r2SCAN predicts that Ba₆Mg₅Ag in Cmmm has a V/N of 40.5 A^3/atom.
HSE06 gives NbCoSi(001) in P4/nmm (d_slab = 6.2 Å) a WF of 3.42 eV.
HSE06 gives the Zn_Ni defect in NiCuSn₂ in Pmma (substituted fraction x = 1/8) (remark: doubtful: it includes the strain energy of another functional's geometry) a substitution energy E_sub of 0.80 eV.
HSE06 gives the (11-20) surface of TiRhZn in P-3m1 (4.3 Å film) (remark: doubtful: it includes the strain energy of another functional's geometry) a γ_surf of 1.67 J/m².
HSE06 gives the V_Sr⁰ defect in SrScSb in P4/nmm (supercell of 24 atoms) an electronic density of states near the Fermi level (within about 0.4 eV) of 0.713 states/eV per atom.
LDA gives the Sn_Zn defect in Ca₂Mg₃Zn in R3̄m (substituted fraction x = 1/4) (remark: doubtful: it includes the strain energy of another functional's geometry) a substitution energy E_sub of -1.39 eV.
MS1 gives the V_Cr⁰ defect in TiCrC in R3m (36-site supercell, all Δμ = 0 relative to the elemental phases) (remark: doubtful: it includes the strain energy of another functional's geometry) an energy of formation of 1.70 eV.
PBEsol gives the V_O⁰ defect (site 1 of 2) in NdH₂O₂Cl in P2₁/m (24-site supercell, all Δμ = 0 relative to the elemental phases) an energy of formation of 4.21 eV.
HSE06 gives a neutral O vacancy (next to 1 P) in PbBPO5 in P3121 (24-atom cell, from the pure elements) an energy of formation of 4.12 eV.
r2SCAN+rVV10 predicts that the Cu_Mn defect in Mn₄Al₁₃Si₄ in I4̄m2 (substituted fraction x = 1/8) has an electronic density of states near the Fermi level (within about 0.4 eV) of 0.386 states/eV per atom and a spin polarisation of the electronic states near the Fermi level of 8.40 %.
HSEsol predicts that BaCaNi₄Ge₂ in P6̄m2 has an electronic density of states near the Fermi level (within about 0.4 eV) of 0.436 states/eV per atom.
PBEsol gives the v_Nb⁰ defect (site 2 of 3) in Nb₃WV₂C₆ in Pm (24-site supercell, all Δμ = 0 relative to the elemental phases) an energy of formation of 4.40 eV.